DFT results

crystal; symmetry; system; method; remark; lowest plasmon energy ħω_p (highest-conductivity or averaged polarization) [eV]
yttrium nickel carbide YNiC2; Amm2; -; r2SCAN, for the best-conducting or the mean polarisation; above a zero of ε1 at 1.35 eV that is too damped to count; 15.72
iridium tungsten oxide IrWO6; P2_1/c; -; r2SCAN, for the best-conducting or the mean polarisation; above a zero of ε1 at 0.46 eV that is too damped to count; 1.56
ZrSi2-type LuGe2; -; -; r2SCAN, for the best-conducting or the mean polarisation; above a zero of ε1 at 2.95 eV that is too damped to count; 16.31
La3IrSn; Pnma; -; r2SCAN, for the best-conducting or the mean polarisation; above a zero of ε1 at 0.17 eV that is too damped to count; 12.14
Pa2ZnAl3 intermetallic; P6_3/mmc; -; r2SCAN, for the best-conducting or the mean polarisation; above a zero of ε1 at 2.19 eV that is too damped to count; 15.38
In5Bi3 intermetallic; I4/mcm; -; r2SCAN, for the best-conducting or the mean polarisation; -; 11.96
scandium sulfide Sc4S3; Cmmm; -; r2SCAN, for the best-conducting or the mean polarisation; above a zero of ε1 at 3.26 eV that is too damped to count; 13.07
hafnium tantalum nitride Hf3TaN2; Cmcm; -; r2SCAN, for the best-conducting or the mean polarisation; above a zero of ε1 at 1.72 eV that is too damped to count; 18.84
Fe5SiB2; I4/mcm; -; r2SCAN, for the best-conducting or the mean polarisation; above a zero of ε1 at 3.33 eV that is too damped to count; 22.47
iridium silicide Ir4Si5; P2_1/m; wavelength: 633, thickness: 10; r2SCAN, for the best-conducting or the mean polarisation; above a zero of ε1 at 1.30 eV that is too damped to count; 22.34
Mn3Sn2 intermetallic; Pnma; -; r2SCAN, for the best-conducting or the mean polarisation; above a zero of ε1 at 3.09 eV that is too damped to count; 14.92
samarium tantalum nitride SmTaN2; P6_3/mmc; -; r2SCAN, for the best-conducting or the mean polarisation; above a zero of ε1 at 0.45 eV that is too damped to count; 3.07
Sr2Zn3Ge; Pmm2; wavelength: 633, thickness: 10; r2SCAN, for the best-conducting or the mean polarisation; above a zero of ε1 at 0.97 eV that is too damped to count; 2.76
alpha-LuAlB4; -; -; r2SCAN, for the best-conducting or the mean polarisation; above a zero of ε1 at 3.89 eV that is too damped to count; 19.78
La2SnO2; I4/mmm; -; r2SCAN, for the best-conducting or the mean polarisation; -; 2.00
TiNb3Al2C2; P3m1; -; r2SCAN, for the best-conducting or the mean polarisation; above a zero of ε1 at 1.16 eV that is too damped to count; 19.10
Ti2InN; P63/mmc; -; r2SCAN+rVV10, for the best-conducting or the mean polarisation; above a zero of ε1 at 0.75 eV that is too damped to count; 14.52
ZnAl5; P-3m1; -; r2SCAN, for the best-conducting or the mean polarisation; -; 15.55
YB2C2; P4/mbm; -; r2SCAN, for the best-conducting or the mean polarisation; -; 1.66
copper germanide Cu7Ge3; C2/m; -; r2SCAN, for the best-conducting or the mean polarisation; -; 17.13
scandium gallium oxide Sc4Ga2O; I4/mmm; -; r2SCAN, for the best-conducting or the mean polarisation; above a zero of ε1 at 0.27 eV that is too damped to count; 13.54
LaPdSn intermetallic; Pnma; -; r2SCAN, for the best-conducting or the mean polarisation; above a zero of ε1 at 0.89 eV that is too damped to count; 12.40
palladium tin telluride Pd5SnTe2; Pbam; -; r2SCAN, for the best-conducting or the mean polarisation; above a zero of ε1 at 2.66 eV that is too damped to count; 15.90
silver tin selenide AgSn2Se3; P-3m1; -; r2SCAN+rVV10, for the best-conducting or the mean polarisation; -; 1.08